Crystal & Symmetry & Functional & Inverse range of the screening [Å⁻¹] \\
\hline
AlZnSbTe & R3m & a fit to the RPA's screening (on r2SCAN's bands) & 1.14 \\